Simulation summary

ZnHg2STe2 (space group Cm, No. 8), Sb-for-Te substitution (site 2 of 4), 1 in 12 by HSE (remark: doubtful: it includes the strain energy of another functional's geometry) → energy of substitution 1.28 eV
Ti2Ag (space group I4/mmm), Pb substituting for Ag, 1 in 9 by HSE → energy of substitution 0.04 eV